Simulation summary

Q: What does vdW-DF-cx give for Ag4In2Sn (space group R-3m) (remark: doubtful: it includes the strain energy of another functional's geometry)?
A: The E_form is 0.1 eV atom⁻¹.

Q: What does LDA give for Ga4NP2As (space group P3m1)?
A: The theoretical energy band gap is 0.0 eV.

Q: What does MS-PBEl give for Cu2HgGeSe2Te2 (space group C2)?
A: The electronic density of states near the Fermi level (within about 0.2 eV) is 0.050 states/eV per atom.

Task: estimate the GGA-PBEsol result for TaCoRu (space group P63/mmc).
Answer: frequency of the lowest Γ-point optical mode (negative values denote imaginary frequencies) 88.53 cm-1

Task: estimate the PBEsol+SOC result for VSeTe (space group P3m1).
Answer: electronic density of states near the Fermi level (within about 0.2 eV) 0.772 states/eV per atom, largest on-site spin moment 1.066 μB and largest single-atom μ_orb (magnitude) 0.007 μB

Task: estimate the PET-OMAD-S (machine-learned potential) result for RbSc2TlSe4 (space group P-6m2).
Answer: polycrystalline shear modulus in the Voigt-Reuss-Hill approximation 24.67 GPa, Hill-averaged Young's modulus 62.41 GPa, C11 73.01 GPa, C12 27.51 GPa, C13 28.35 GPa and C33 85.16 GPa

Task: estimate the r2SCAN-L result for Nb4CoPt3Al4 (space group Pm) (uniaxially strained by -2.4% along [010]).
Answer: electronic density of states near the Fermi level (within about 0.4 eV) 0.597 states/eV per atom

Q: What does BEEF-vdW give for PdSn3P4 (space group Pmm2) (remark: doubtful: it includes the strain energy of another functional's geometry)?
A: The ΔE vs. I-42m order is 39.06 meV/atom.

Q: What does WC give for Li2MoF6 (space group P312)?
A: The electronic density of states near the Fermi level (within about 0.2 eV) is 0.858 states/eV per atom, the spin polarization near EF is 100 % and the largest on-site spin moment is 1.558 μB.

Task: estimate the GLLB-SC result for ordered Sn0.8Ge0.2Te (space group I4) ((001) biaxial strain, ε = +1%).
Answer: theoretical energy band gap 0.9 eV

Q: What does DD-RSH-CAM give for AlTaO4 (space group Cmcm)?
A: The theoretical direct gap Eg,dir is 7.332 eV.

Q: What does HISS give for In6GaAs7 (space group R3) (at the lattice parameters of In6GaP7)?
A: The theoretical direct gap Eg,dir is 1.602 eV.